DFT results

S₂Se₂Te₂Zr₃ (P3̄m1), under biaxial strain of +2% in the (0001) plane by r2SCAN+D3(BJ) => E_strained − E_unstrained 6.929 meV atom⁻¹, average in-plane normal stress (+ tensile, − compressive) 2.235 GPa
AsNa₆PS₈ (Pm), uniaxial strain ε = -2% along [001] by DFT-r2SCAN => E_strained − E_unstrained 0.349 meV atom⁻¹, σ_uniaxial (tensile > 0) -0.323 GPa